- wurtzite Al0.83Sc0.17N doped with 12.5% Y on the cation sites, zero stress, one Al34Sc8Y6N48 special quasirandom structure (SQS), single-domain: DFT-PBEsol (remark: the same calculation in r2SCAN+rVV10 missed its lab check) d33 21.4 pm/V, d31 -8.2 pm/V, d15 -3.5 pm/V, effective d33,f of a film clamped by its substrate, along c 11.58 pm/V
- N(CH3)3 adsorbed on Ni(111): rev-vdW-DF2 (remark: this method missed its lab check on binding energies) adsorption free energy in the harmonic approximation at 200 °C and 10 Pa 0.18 eV, adsorption free energy in the harmonic approximation at 300 °C and 10 Pa 0.44 eV, adsorption free energy in the harmonic approximation at 400 °C and 10 Pa 0.69 eV
- amorphous Al2O3 surface bearing 7.2 OH groups per nm², reaction Ru(tmm)(CO)3 → Ru(tmm)(CO)2* + CO (Ru(tmm)(CO)3 = tricarbonyl(trimethylenemethane)ruthenium) at a full inhibitor layer of ethanol (bound by EtOH + OH* → C2H5O* + H2O; 5.4 per nm²), 1.11 nm² supercell, gas pressure 10 Pa: transition-state theory on ωB97M-V//r2SCAN+rVV10 (remark: not checked against measurements; from a constrained structure, not a true saddle; one patch of a glass that a learned potential made; the final products' energy is unknown; the slab has a lower form; with estimated vibrations) log10 of the site-normalised net rate (s⁻¹) at 150 °C, parallel reactions not considered -47.5, log10 of the site-normalised net rate (s⁻¹) at 250 °C, parallel reactions not considered -38.5, log10 of the site-normalised net rate (s⁻¹) at 350 °C, parallel reactions not considered -32.3
- 4H-SiC in P6_3mc, no. 186, As(Si)-H(i) pair, lowest formation energy configuration for each q: DFT-HSE06 (remark: not checked against measurements) V_rel (q = 0) 4.4 Å^3, strain derivative of the formation energy in charge state 0 under tensile biaxial strain in the (001) plane -115 meV/%, rate of change of the formation energy with uniaxial-stress tensile strain along [100], q = 0, lowest value over orientations -51 meV/%, strain derivative of the defect formation energy for uniaxial stress along [100] (tensile strain positive), charge state 0, maximum over defect orientations -34 meV/%
- wurtzite GaN, Si(i) defect, direction-averaged, q = +4, n_def = 1e20 cm⁻³, carrier-phonon scattering not included: r2SCAN + T-matrix and Boltzmann transport (remark: this method missed its lab check on dopants that give free carriers; the defect's scattering is probably a little low) κL reduction at 300 K 67 %, increase in inverse thermal conductivity at 300 K 8.5 m K/kW
- zinc-blende ZnSe in F-43m, no. 216, C(Se) defect: DFT-r2SCAN (remark: the spin is unsure) unpaired electron number in the q = 0 state 2, unpaired electron number in the q = -1 state 1, unpaired electron number in the q = -2 state 0.0, local magnetic moment on the C atom in charge state 0, within its PAW sphere 0.41 μB, local magnetic moment on the C atom in charge state -1, within its PAW sphere 0.27 μB
- Si-Si scission by OH⁻(aq) (Si model cluster: SiH2(OH)-SiH(SiH3)2), explicit solvation by 3 extra waters, 1 molar etchant, direct channel, not via an adduct: r2SCAN-D4/SMD//B3LYP-D4 (remark: this method missed its lab check) ΔG‡ at 25 °C (maximum rise in G from the reactants or any prior minimum) 67.3 kJ mol⁻¹, log10 of the Eyring rate constant per bond (s⁻¹) at 25 °C and 1 M etchant 1.0
- [Mo(OH)4(H2O)2](aq), triplet state, octahedral geometry: ωB97M-V/SMD//B3LYP-D4 with 12 explicit outer waters mean IAO-derived total charge carried by the outer-shell waters -0.01 e
- a-InGaZnO (In:Ga:Zn = 10:1:1), H atom (neighbours In at 1.85 Å (which has 3 O), In at 1.95 Å (4 O); nearest O at 2.51 and 2.51 Å) at an O vacancy holding two H (charge 0; as two H on metals; the missing O was bonded to 3 In; nearest metals In at 1.7 Å, In at 2.3 Å, In at 2.3 Å, In at 3.1 Å and In at 3.6 Å): HSE06 on r2SCAN geometries (remark: such values missed their lab check, which had only other elements; a learned potential made the glass) C_Q(²H) 0.049 MHz, electric-field-gradient (EFG) asymmetry η 0.25
- reaction chain-C6* → 2 CCC* on Si-terminated tetragonal WSi2(112), chain-C6: a chain of bare carbon atoms: r2SCAN+rVV10//rev-vdW-DF2 (remark: not checked against measurements; the surface itself rearranges) energy of reaction with all species adsorbed separately 0.34 eV
- As + Lu system (two neutral atoms in free space), ΔE = E_pair − ΣE_atom, lowest electronic state identified: scalar-relativistic PBE0 (remark: not checked against measurements) V(r = 0.35 Å) 8146.0 eV, V(r = 0.4 Å) 5500.7 eV, V(r = 0.45 Å) 3852.9 eV, V(r = 0.5 Å) 2770.8 eV, V(r = 0.6 Å) 1481.7 eV, V(r = 0.7 Å) 812.8 eV
- a-InGaZnO (In:Ga:Zn = 3:1:1), O atom (neighbours Ga at 1.90 Å (which has 5 O), Zn at 1.91 Å (4 O), Zn at 2.12 Å (5 O), In at 2.16 Å (6 O)), defect-free, melt-quenched sample 1, broadened by 1 eV, energy scale aligned to the experimental peak of ZnO: r2SCAN with a full core hole (remark: such values missed their lab check; a learned potential made the glass) oxygen K-edge XAS onset (0.25 Mb cross-section threshold) 532.61 eV, O K-edge absorption centroid position in the 528–548 eV window 538.42 eV, X-ray absorption peak energy Ep (O K edge, 1st of 2 peaks) 535.7 eV, O K-edge photoabsorption peak location (no. 2 of 2) 539.9 eV
- gas-phase reaction InH2(NiPr2) → InH2(NHiPr) + propene: PBE0-D3(BJ) (remark: not checked against measurements) Δ‡H at 298 K (one step) 253.4 kJ mol⁻¹, single-step entropy of activation, ΔS‡, at 298 K and 1 bar 6 J/(mol K)
- amorphous In-Ga-Zn oxide (In:Ga:Zn = 3:1:2), In atom (bonded to 5 O; 3.74 Å from the defect) at an O vacancy holding two H (charge +2; as one H on metal and a hydroxyl; the missing O was bonded to 2 In and 1 Ga; nearest metals In at 2.1 Å, In at 2.4 Å, Ga at 2.4 Å, Ga at 3.2 Å and Zn at 3.5 Å): DFT-r2SCAN (remark: such values missed their lab check, which had only other elements; a learned potential made the glass) QCC C_Q for In-115 -365 MHz, electric-field-gradient (EFG) asymmetry η 0.31
- the reaction Ni(Cp)* → Ni(cyclo[CCHCHCHCH])* + H* on Ni/Si-terminated NiSi(010) (axes b < a < c): harmonic transition-state theory on optB88-vdW//rev-vdW-DF2 (remark: the same calculation in rev-vdW-DF2 missed its lab check on barriers) log10(kf/s⁻¹) at 200 °C -0.1, log10(kf/s⁻¹) at 300 °C 2.3, log10(kf/s⁻¹) at 400 °C 4.0, log10 of the site-normalized backward rate constant in s⁻¹ at unit coverages, 300 °C 2.3
- elementary step *Ti(NH) → *TiN + *H over N/Ti-terminated TiN(100): harmonic transition-state theory on rev-vdW-DF2 (remark: this method missed its lab check on barriers; the barrier may be too low, as DFT didn't follow the whole path) log10(kf/s⁻¹) at 200 °C 5.1, log10(kf/s⁻¹) at 300 °C 6.3, log10(kf/s⁻¹) at 400 °C 7.1, log10 of the site-normalized backward rate constant in s⁻¹ at unit coverages, 300 °C 11.5
- gas-phase dissociative ionization e⁻ + Al(OEt) → Al⁺ + OEt + 2 e⁻: PBE0-D3(BJ)//ωB97X-D3(BJ) (remark: not checked against measurements; a structure keeps a stray imaginary mode) 0 K thermochemical threshold energy 10.85 eV
- beta-Si3N4, S(N) defect, N sublattice position coordinated by 3 Si atoms, mean separation 1.73 Å, total spin magnetization 1 μB (charge state 0), 0 μB (charge state -1): DFT-r2SCAN (remark: one charge is never the lowest (negative U); such values missed their lab check) full width at half maximum of the emission band at 0 K for hole capture at charge -1 0.61 eV
- diamond cubic Si in Fd-3m, Fe on Si's site, charge +1, spin 3/2, about Cs symmetry, nucleus: Si with 3 Si at 2.33 to 2.37 Å and 1 Fe at 2.36 Å, 2.36 Å from the atom with the most spin: DFT-HSE06 (remark: not fully relaxed; may be spin-contaminated; not a gapped ground state in this method; sensitive to the k-mesh; the isotropic part lacks core polarization) eigenvalue of A(²⁹Si) closest to zero 7.81 MHz, median-magnitude eigenvalue of A(²⁹Si) 10.2 MHz, largest-magnitude principal value of the ²⁹Si hyperfine tensor 10.7 MHz
- the gas-phase protolysis RhCl(CO)2 + CH3OH → Rh(CH3O)(CO)2 + HCl: collision-limit rate theory on PBE0-D3(BJ)//ωB97X-D3(BJ) (remark: the same calculation in ωB97M-V missed its lab check on rates; no saddle was found, and the real rate may be far lower) log10 of an upper bound on the high-pressure-limit rate coefficient in cm³ molecule⁻¹ s⁻¹ at 100 °C -20.9, log10 of an upper bound on the high-pressure-limit rate coefficient in cm³ molecule⁻¹ s⁻¹ at 200 °C -18.6, log10 of an upper bound on the high-pressure-limit rate coefficient in cm³ molecule⁻¹ s⁻¹ at 300 °C -17.1, log10 of an upper bound on the high-pressure-limit rate coefficient in cm³ molecule⁻¹ s⁻¹ at 400 °C -16.0
- electron-induced loss of a singly charged oxygen cation from gas-phase SnOF2 leaving neutral SnF2 and 2 free electrons: r2SCAN-D4//ωB97X-D3(BJ) (remark: not checked against measurements) 0 K thermochemical threshold energy 15.77 eV
- O-covered fcc Rh(111) with one adatom in each (1×1) surface unit cell in an ordered array, single primitive cell in the surface plane, no lateral supercell: DFT-r2SCAN (remark: not checked against measurements; the layer's order was imposed; the layer has no moiré or disorder to scatter from) interband share of electron reflection 0.35
- gas-phase reaction Al(CH3CH2CH2CH2)(CH3)2 → Al(C2H5)(CH3)2 + C2H4: PBE0-D3(BJ) transition-state imaginary frequency, given as a positive number 412 cm^-1, C···C distance in the TS, breaking bond 2.159 angstrom, Al–C distance in the transition state, breaking bond 2.058 angstrom, dTS(Al-C), forming bond 2.165 angstrom
- gas-phase dissociative electron attachment e⁻ + GeMe2(CF3) → GeMe2⁻ + CF3: r2SCAN-D4//ωB97X-D3(BJ) (remark: not checked against measurements) 0 K thermochemical threshold energy 1.45 eV